formula & theory & remark & kex per path, adatom ↔ surface atom (T = 25 °C) [s⁻¹] & kex per path, adatom ↔ surface atom (T = 100 °C) [s⁻¹] \\
\hline
isolated Mo adatom on Al(111) under 3% biaxial tensile strain & transition-state theory on PBEsol with r2SCAN+rVV10's prefactor & not checked against measurements; functionals disagree on its spin; the prefactor is assumed, and may be tenfold off & 8.4e+10 & 2.2e+11 \\